Simulation summary

cerium tantalum nitride (CeTaN$_3$) (space group P4mm) was studied in r2SCAN meta-GGA, where its calculated least direct gap equals 0.65 eV.